crystal & space group & case & theory & result \\
\hline
Ta4N5 & I4/m & H trapped at a vacancy of N, the lowest of the inequivalent N sites, H next to 5 Ta & r2SCAN meta-GGA & Bader charge of H -0.67 e; Bader volume of H 5.7 Å³ \\
HfB$_{2}$ & P6/mmm, hexagonal & H hopping between interstitial positions, highest saddle point along the three-dimensional migration path, H with 2 B in its first coordination shell & r2SCAN meta-GGA & Bader charge of H -0.82 e; Bader volume of H 3.8 Å³ \\
Si$_{3}$N$_{4}$ & P6$_{3}$/m, hexagonal & brittle cleavage on a (10$\bar{1}$0) plane containing an interstitial hydrogen layer, β-Si3N4-type structure, 9.06 H per nm² or 2 per primitive cell of the plane, neutral cell, cut between atomic planes 1.24 Å apart, with Si outermost on both sides, with H in the crystal before cleaving & r2SCAN meta-GGA & Bader charge of H -0.01 e; shortest H-H distance 0.733 Å; expansion normal to the sheet 0.05 Å \\
Nb4N3 & I4/mmm & H migration by the interstitial mechanism, at the highest saddle for diffusion in three dimensions, H next to 1 N & r2SCAN meta-GGA & Bader charge of H 0.26 e; Bader volume of H 1.7 Å³ \\